DFT results

Sb on the As site (next to 1 Al, 1 Ga and 2 In) in AlGaInAs3 in C2, no. 5 (on 1 of 18 sublattice sites) was studied in optB88-vdW (remark: doubtful: it includes the strain energy of another functional's geometry), where its substitutional energy equals 0.6 eV.
Within PBEsol, the neutral Al vacancy (next to 9 Al and 3 Ga) in Al6Ga2Ag3 in R-3m, no. 166 (supercell of 44 atoms) is found to have an electronic density of states near the Fermi level (within about 0.4 eV) of 0.343 states/eV per atom.